First-principles data

Crystal & Case & Functional & Remark & Harmonic frequency [cm-1] \\
\hline
amorphous SiO$_2$ with 4.1 OH/nm² & band of the Hf-O stretch of OH bonded to Hf (mixed with the motion of the slab's own bonds; the higher in wavenumber of 2 such; one mode per cell) at the reacting site before the step O-H* + O-Hf(OH)3* → (O)2Hf(OH)2* + H2O (earlier: HfCl4 binds at O-H and loses Cl as HCl, then H2O replaces the grafted group's Cl with OH, releasing HCl (three times)), 1.5 nm² cell & PBEsol & such values missed their lab check in r2SCAN+rVV10; one small patch, and a learned potential made the glass; less sure, as it couples to atoms that were held & 699 \\